Computed values

crystal, symmetry, method, permittivity at 633 nm (ε1), permittivity at 633 nm (ε2)
La₁₀Si₈O₃, #191, DFT (r2SCAN), 4.5, 17
MgAu₁₄Ga, #123, DFT (r2SCAN), -11, 5.6